DFT results

HSE06 ΔSCF on r2SCAN+rVV10 geometries gives a Si atom (bonded to N and 3 C) of intact adsorbed SiMe3(NMe2) on bare bixbyite In2O3(111) (coverage 0.56 per nm²) (remark: its lab check passed, but had no case like this) a core-level Si 2p3/2 binding energy (from the vacuum level of the adsorbate-free surface, calibrated to one measured line) of 106.33 eV.
DFT-HSE06 gives an interstitial H atom near the interface of a Si4O5N2 layer on Si(001) (Δz = 1.3 Å into Si from interface 1, 1 N bonded in the +1 state, 1 Si in the -1 state) (remark: one site in one model) a net spin moment (charge state -1) of 0.00 μB, a length of the H atom's shortest bond, to Si (charge state -1) of 1.518 Å and an intrinsic atomic orbital (IAO) charge of the H atom (charge state -1) of -0.19 e.
DFT-r2SCAN predicts that the recoil ejection of HfBr2 from the surface of monoclinic HfO2(-111), starting from the bare surface, with 2 Br put in place of O at 3.1 per nm² (outward normal recoil on the HfBr2 moiety as a whole, bridging ligands shared with neighbours included, surface coordination 4 Hf-O/3 Br-Hf, Hf 2.50 Å down from the highest atom, 1.31 nm² surface cell, 0 K) (remark: on a coarse k-mesh that may miss the band edges) has a calculated band gap of the slab (before the kick) of 3.29 eV.
r2SCAN on r2SCAN+rVV10 geometries predicts that a W atom (bonded to O and 4 Cl, and to O of the surface) of intact adsorbed WOCl4 on (0001) face of ruthenium with 25% of its hcp hollows filled by oxygen in a 2×2 superstructure (adsorbed at a surface density of 0.99 × 10¹⁴ per cm²) (remark: at best metastable, as a reacted form is lower) has a Bader charge of W (ground state) of 2.33 e, a Bader charge of W (with the core hole, counting its charge) of 1.94 e and an adsorbate's gain of Bader electrons with the core hole (which overstates the charge transfer) of 1.08.
r2SCAN+rVV10 gives the reaction Sn-O-H* + SiH(NMe2)3 → Sn-O-SiH(NMe2)2* + HNMe2 (next cycle's ligand exchange; following O-H* + SnCl4 → O-SnCl3* + HCl and then O-SnCl3* + H2O → O-SnCl2(OH)* + HCl and then O-SnCl2(OH)* + H2O → O-SnCl(OH)2* + HCl and then O-SnCl(OH)2* + H2O → O-Sn(OH)3* + HCl; the grafted Sn is bonded to one O and one OH of the surface) on (101) face of α-cristobalite (SiO2) bearing 4.9 single silanols (≡Si–OH) per square nanometre (simulation box cross-sectional area: 1.63 nm2) (remark: the starting surface has a lower form; charges from the smooth valence density) a Bader charge of the reacting Si atom at the transition state of 2.98 e and a Bader charge of the reacting N atom at the transition state of -1.52 e.
DD-RSH-CAM predicts that the point defect K_{Y} in bixbyite yttrium oxide (8a site, CN = 6 (O), d_avg = 2.28 Å) (remark: a charge may not be stable; the host's gap may be too wide) has a transition level above valence band (0/-1) of 2.24 eV, a transition level below conduction band (0/-1) of 4.84 eV, a transition level above valence band (-1/-2) of 2.46 eV and a transition level below conduction band (-1/-2) of 4.62 eV.
PBEsol on rescaled r2SCAN geometries gives the point defect Br_{i} in AuAl2 (purple plague) in Fm-3m (lowest-energy site, Br coordinated by 4 Al and 1 Au, host Au atoms relaxed off their lattice sites, Br2(g) reference) (remark: not checked against measurements; the lowest interstitial has a host atom off its site, which may take a high barrier to reach; in the undisturbed crystal it would dissolve less, bind to vacancies much more strongly and perhaps move faster) a solution energy (without zero-point energy) of 2.77 eV and a solution energy (with zero-point energy from r2SCAN) of 2.78 eV.
DD-PBE0 on HSE06 geometries predicts that the (N_{B}–Mg_{B}) defect complex in h-boron nitride (at the measured lattice, charge +2, spin 1/2, about C1 symmetry, nucleus: N with 2 B at 1.43 Å and 1 Mg at 1.97 Å, with the most spin) has an isotropic ¹⁴N hyperfine coupling a of 39.5 MHz, an axial ¹⁴N hyperfine coupling b (A∥ = a + 2b) of 33.7 MHz, a quadrupole coupling eQVzz/h of ¹⁴N of 4.18 MHz and a net spin on the atom (in its Voronoi cell) of 0.660 electrons.